With PET-OMat-S (machine-learned potential), we obtain for CePd2Al8 [C2/m] a bulk modulus K of 92 GPa.